Calculated properties

We ran r²SCAN+U+rVV10 shifted to the HSE06 gap on the sodium manganese indium chloride NaMnInCl4 [P21/m] and found that its static index of refraction (electronic only) is 1.84, its high-frequency dielectric constant is 3.40, its index of refraction n for 589 nm light is 1.90, its birefringence Δn at long wavelengths is 0.073, its Δn at 589 nm is 0.082 and its constringence is 22.